Calculated properties

| compound | space group | functional | remark | formation energy per atom [eV per atom] |
|---|---|---|---|---|
| Bi3SbSe6 | P2_1/m | DFT-r2SCAN | doubtful: it includes the strain energy of another functional's geometry | -0.36 |